DFT results

film of ReSi on Si(001), with Sb segregated at the interface
functional: DFT (r2SCAN)
interfacial energy: 1.57 J/m^2

Mo3Si on Ge(111)
functional: DFT (r2SCAN)
interfacial energy: 1.57 J/m^2

film of PdBi2 on AlGaN2(0001)
functional: DFT (r2SCAN)
interfacial energy: 1.64 J/m^2

film of IrSn on N-terminated diamond(110)
functional: DFT (r2SCAN)
interfacial energy: 6.03 J/m^2